Calculated properties

When MoF5* on F-precovered Mo(110), 7.1 F nm⁻² (surface cell area 1.12 nm²) is calculated with rev-vdW-DF2 (remark: the layer rearranges into a higher form than its reference, and a lower one may exist; it may split as it lands), the Bader net charge Q_ads is -1.41 e, the Δφ on adsorption is 0.76 eV and the upper end of the adsorbate's harmonic vibrational spectrum is 608 cm-1.
We ran r2SCAN+rVV10 on InMe3 adsorbed on a free monolayer of h-BN (coverage 0.74 per nm², intact) and found that its sum of the net atomic Bader charges over the adsorbate is -0.02 e and its vacuum-level change caused by the adsorbate is 0.19 eV.
When tricarbonyl(1,3-cyclohexadiene)ruthenium adsorbed on bare Ru(0001) (coverage 0.99 per nm², intact) is calculated with r2SCAN+rVV10 (remark: at best metastable, as a reacted form is lower in r2SCAN+rVV10), the sum of the net atomic Bader charges over the adsorbate is -1.49 e and the ΔΦ is -0.97 eV.
When adsorbed CH2NC on Al/Ir-terminated IrAl(110) is calculated with rev-vdW-DF2, the Bader net charge Q_ads is -0.52 e, the ΔWF on adsorption, 1.02 nm² per adsorbate is -0.25 eV and the upper end of the adsorbate's harmonic vibrational spectrum is 3014 cm-1.
We ran r2SCAN+rVV10 on NMe3 adsorbed on bare RuAl(110) (molecular adsorption, coverage 1.00 nm⁻²) and found that its sum of the net atomic Bader charges over the adsorbate is 0.04 e and its ΔΦ is -1.02 eV.
We ran rev-vdW-DF2 on AlH3(N(CH3)3) adsorbed on Al/Ni-terminated NiAl(110) precovered with 3.7 (Cp) per nm² (surface cell area 1.64 nm²) and found that its Bader net charge Q_ads is 0.07 e, its Δφ on adsorption is -0.73 eV and its upper end of the adsorbate's harmonic vibrational spectrum is 3056 cm-1.
We ran rev-vdW-DF2 on atomic H adsorbed on Si-terminated tetragonal MoSi2(112) precovered with 3.2 Cl per nm² (1.24 nm² cell) and found that its Bader net charge Q_ads is -0.60 e, its Δφ on adsorption is 0.07 eV and its upper end of the adsorbate's harmonic vibrational spectrum is 2025 cm-1.
We ran r2SCAN+rVV10 on atomic Cl adsorbed on hydroxylated MgO(111), with 13.1 bridging OH per nm² (coverage of 1.09 nm⁻²) (remark: the gap nearly closes, so it's sensitive to the cell and method) and found that its sum of the net atomic Bader charges over the adsorbate is -0.68 e, its vacuum-level change caused by the adsorbate is 2.73 eV and its modulus of the adsorbate's Hirshfeld-projected spin magnetic moment is 0.18 Bohr magnetons.
When atomic H adsorbed on Ni/Si-terminated NiSi(111) precovered with 0.6 iPr-dad per nm² (1.54 nm² cell, iPr-dad: 1,4-diisopropyl-1,4-diazabutadiene) is calculated with rev-vdW-DF2, the Bader net charge Q_ads is -0.64 e, the Δφ on adsorption is 0.00 eV and the upper end of the adsorbate's harmonic vibrational spectrum is 2018 cm-1.
When surface-bound CH2C(CH2)NH on silicon-terminated NiSi2(111) is calculated with rev-vdW-DF2, the Bader net charge Q_ads is -1.34 e, the ΔWF on adsorption, 1.15 nm² per adsorbate is -0.60 eV and the upper end of the adsorbate's harmonic vibrational spectrum is 3335 cm-1.
We ran rev-vdW-DF2 on Cu(cyclo[CCHCHCHCH])(P(CH3)3) adsorbed on Al-terminated θ-CuAl2(001) (remark: some starts fell apart, so it may be short-lived) and found that its Bader net charge Q_ads is -1.39 e, its ΔWF on adsorption, 1.83 nm² per adsorbate is -0.59 eV and its upper end of the adsorbate's harmonic vibrational spectrum is 3118 cm-1.
We ran r2SCAN+rVV10 on InMe3 adsorbed on bare monoclinic HfO2(001) (coverage 0.95 per nm², intact) (remark: the surface is metastable, as it has a lower form) and found that its sum of the net atomic Bader charges over the adsorbate is 0.08 e and its vacuum-level change caused by the adsorbate is -0.66 eV.
We ran r2SCAN+rVV10 on W(NtBu)2(NMe2)2 adsorbed on fluorinated α-Al2O3(0001), with 15.3 bridging F per nm² (coverage 0.73 per nm², intact) and found that its sum of the net atomic Bader charges over the adsorbate is 0.05 e and its vacuum-level change caused by the adsorbate is -0.04 eV.
We ran r2SCAN+rVV10 on AlMe2Cl adsorbed on dried amorphous SiO2, with strained, exposed Si and 1.4 free OH per nm² (molecular adsorption, coverage 0.69 nm⁻²) (remark: one small patch, and a learned potential made the glass; the surface is metastable, as it has a lower form; at best metastable, as a reacted form is lower in r2SCAN+rVV10) and found that its sum of the net atomic Bader charges over the adsorbate is 0.10 e and its vacuum-level change caused by the adsorbate is -0.28 eV.
When CH3C(CH2)2NH2 adsorbed on Mo/N-terminated β-Mo2N(001) is calculated with rev-vdW-DF2, the Bader net charge Q_ads is -0.75 e, the ΔWF on adsorption, 1.08 nm² per adsorbate is -0.56 eV and the upper end of the adsorbate's harmonic vibrational spectrum is 3381 cm-1.
When SiH4 adsorbate on TiN(111) with a mixed O/O-H termination (2:1) that completely fills the next-layer N sites (molecular adsorption, coverage 1.08 nm⁻²) is calculated with r2SCAN+rVV10 (remark: an idealized termination), the sum of the net atomic Bader charges over the adsorbate is 0.01 e and the ΔΦ is 0.17 eV.
We ran r2SCAN+rVV10 on SiMe3Cl adsorbed on bare amorphous InGaZnO4 (molecular adsorption, coverage 0.86 nm⁻²) (remark: one small patch, and a learned potential made the glass; at best metastable, as a reacted form is lower in r2SCAN+rVV10) and found that its sum of the net atomic Bader charges over the adsorbate is 0.10 e and its vacuum-level change caused by the adsorbate is -1.11 eV.
We ran rev-vdW-DF2 on CH3C(CH)NCCH adsorbed on Co/Si-terminated CoSi(100) and found that its Bader net charge Q_ads is -1.55 e, its ΔWF on adsorption, 1.17 nm² per adsorbate is -0.49 eV and its upper end of the adsorbate's harmonic vibrational spectrum is 3049 cm-1.
We ran rev-vdW-DF2 on CH3CO adsorbed on Ni-terminated δ-Ni2Si(100) (axes b < a < c) and found that its Bader net charge Q_ads is -0.32 e, its ΔWF on adsorption, 1.05 nm² per adsorbate is -0.31 eV and its upper end of the adsorbate's harmonic vibrational spectrum is 3040 cm-1.
When AlH(N(CH3)3)* on Cu(111) is calculated with rev-vdW-DF2 (remark: some starts fell apart, so it may be short-lived), the Bader net charge Q_ads is 0.99 e, the ΔWF on adsorption, 0.9 nm² per adsorbate is -1.77 eV and the upper end of the adsorbate's harmonic vibrational spectrum is 3042 cm-1.
We ran rev-vdW-DF2 on SiH3SiH2 adsorbed on Si-terminated C54-TiSi2(111) precovered with 4.4 CH3CH(CH3)O per nm² (1.36 nm² cell) (remark: the surface itself rearranges; the layer rearranges into a higher form than its reference, and a lower one may exist; an adsorbed state may be short-lived; the layer has a lower arrangement that the search missed; the search may have missed a lower arrangement of the layer) and found that its Bader net charge Q_ads is -0.19 e, its Δφ on adsorption is 0.32 eV and its upper end of the adsorbate's harmonic vibrational spectrum is 2133 cm-1.
When H2O on the clean (11-20) surface of 4H-polytype SiC (molecular adsorption, coverage 0.93 nm⁻²) is calculated with r2SCAN+rVV10 (remark: the search probably missed a loosely bound state; at best metastable, as a reacted form is lower in r2SCAN+rVV10), the sum of the net atomic Bader charges over the adsorbate is 0.16 e, the vacuum-level change caused by the adsorbate is -0.34 eV and the modulus of the adsorbate's Hirshfeld-projected spin magnetic moment is 0.03 Bohr magnetons.
When Pt(MeCp)Me3 adsorbed on bare Si0.5Ge0.5(100), with buckled dimers (p(2×2)) (molecular adsorption, coverage 0.82 nm⁻²) is calculated with r2SCAN+rVV10 (remark: partly dissociated, with a bond stretched by over 18%; one random arrangement of the alloy; at best metastable, as a reacted form is lower in r2SCAN+rVV10), the sum of the net atomic Bader charges over the adsorbate is -0.53 e and the vacuum-level change caused by the adsorbate is -0.74 eV.
When H adatom on Rh(111) already carrying 6.0 O atoms/nm² (surface cell area 1.01 nm²) is calculated with rev-vdW-DF2, the Bader net charge Q_ads is -0.12 e, the Δφ on adsorption is 0.00 eV and the upper end of the adsorbate's harmonic vibrational spectrum is 1147 cm-1.
When the NO adsorption complex on clean W(110) (molecular adsorption, coverage 0.88 nm⁻²) is calculated with r2SCAN+rVV10 (remark: at best metastable, as a reacted form is lower in r2SCAN+rVV10), the sum of the net atomic Bader charges over the adsorbate is -1.48 e, the ΔΦ is 0.15 eV and the modulus of the adsorbate's Hirshfeld-projected spin magnetic moment is 0.00 Bohr magnetons.
When Si(OEt)4 adsorbed on Ge(100)-(2×1), with one Cl on each dimer atom (coverage 0.78 per nm², intact) is calculated with r2SCAN+rVV10, the sum of the net atomic Bader charges over the adsorbate is 0.00 e and the vacuum-level change caused by the adsorbate is -0.14 eV.
When WF6 adsorbate on (2×1)-reconstructed diamond(100) terminated by one H per surface dimer atom (molecular adsorption, coverage 0.99 nm⁻²) is calculated with r2SCAN+rVV10 (remark: the gap nearly closes, so it's sensitive to the cell and method), the sum of the net atomic Bader charges over the adsorbate is -0.13 e and the vacuum-level change caused by the adsorbate is 0.52 eV.
When adsorbed CCHCHCC on Al/Co-terminated CoAl(110) is calculated with rev-vdW-DF2, the Bader net charge Q_ads is -1.64 e, the ΔWF on adsorption, 0.91 nm² per adsorbate is -0.56 eV and the upper end of the adsorbate's harmonic vibrational spectrum is 3085 cm-1.
When hexafluoroacetylacetone (enol) adsorbed on Si(100)-(2×1), with one OH and one H on each dimer, and every OH on the same side of the row (molecular adsorption, coverage 0.85 nm⁻²) is calculated with r2SCAN+rVV10 (remark: at best metastable, as a reacted form is lower in r2SCAN+rVV10), the sum of the net atomic Bader charges over the adsorbate is -0.03 e and the vacuum-level change caused by the adsorbate is 0.01 eV.
We ran rev-vdW-DF2 on cyclo[C(CHC)CHCHCHCH]* on Ir(111) and found that its Bader net charge Q_ads is -0.45 e, its ΔWF on adsorption, 1.03 nm² per adsorbate is -1.18 eV and its upper end of the adsorbate's harmonic vibrational spectrum is 3105 cm-1.
We ran r2SCAN+rVV10 on MeOH adsorbed on fluorinated wurtzite ZnO(10-10), with 11.9 F per nm² (molecular adsorption, coverage 0.75 nm⁻²) (remark: the surface is metastable, as it has a lower form) and found that its sum of the net atomic Bader charges over the adsorbate is 0.05 e and its vacuum-level change caused by the adsorbate is -0.43 eV.
We ran rev-vdW-DF2 on the CH3CH(CH2)CH3 adsorbate on the Al3Sc(111) slab with mixed Al–Sc termination and a pre-existing Al adlayer of 13.8 atoms/nm² (surface cell area 1.16 nm²) and found that its Bader net charge Q_ads is -0.71 e, its Δφ on adsorption is -0.07 eV and its upper end of the adsorbate's harmonic vibrational spectrum is 2995 cm-1.